DFT results

Calculations on tetragonal ordered Hf₀.₅Ti₀.₅O₂ (I4₁md, No. 109) with DFT-PBE yield an enthalpy of mixing ΔH_mix from the P42/mnm end members TiO₂ and HfO₂ of 16.82 meV atom⁻¹.